First-principles data

[PBEsol] BaSrAuSb (F-43m): hole mass (harmonic mean over directions) = 0.239 m_e, shear modulus (Hill average) = 20.49 GPa, Young's modulus (Hill average) = 52.45 GPa, elastic constant C11 = 75.01 GPa, elastic constant C12 = 21.99 GPa
[WC] Sr4Sb2O (I4mm): hole mass (harmonic mean over directions) = 0.269 m_e
[optB86b-vdW] tetragonal Sc3O4Br (#123) (remark: doubtful): hole mass (harmonic mean over directions) = 0.953 m_e
[r²SCAN+rVV10] orthorhombic In2S2BrI (#25) (remark: doubtful): hole mass (harmonic mean over directions) = 0.603 m_e
[LDA] triclinic Be4Br6ICl (#1) (remark: doubtful): hole mass (harmonic mean over directions) = 1.144 m_e
[PBEsol] trigonal NaScS2 (#164): hole mass (harmonic mean over directions) = 0.464 m_e, shear modulus (Hill average) = 33.67 GPa, Young's modulus (Hill average) = 83.84 GPa, elastic constant C11 = 117.0 GPa, elastic constant C12 = 37.22 GPa
[r²SCAN] tetragonal LaNbSe4 (#88): hole mass (harmonic mean over directions) = 0.945 m_e
[PBEsol] monoclinic SrSF (#12): hole mass (harmonic mean over directions) = 1.509 m_e, shear modulus (Hill average) = 28.68 GPa, Young's modulus (Hill average) = 72.76 GPa, Poisson's ratio (Hill average) = 0.268, longitudinal speed of sound in a polycrystal = 4.730 km/s